formula; system; theory; remark; change in formation energy at a hydrostatic volume change of -1.5% (charge +1, Fermi level at the valence band top) [meV]; change in formation energy at a hydrostatic volume change of +1.5% (charge +1, Fermi level at the valence band top) [meV]; change in formation energy at -2% biaxial strain in the (001) plane (charge +1, Fermi level at the valence band top) [meV]; change in formation energy at +2% biaxial strain in the (001) plane (charge +1, Fermi level at the valence band top) [meV]; change in formation energy at -1% strain under uniaxial stress along [100] in the most favourable orientation (charge +1, Fermi level at the valence band top) [meV]; change in formation energy at +1% strain under uniaxial stress along [100] in the most favourable orientation (charge +1, Fermi level at the valence band top) [meV]
Ga1 N1; B–N complex (B_{Ga}–Nᵢ), most stable geometry for each charge state; DFT-HSE06; not checked against measurements; -7; 5; 179; -40; -25; -39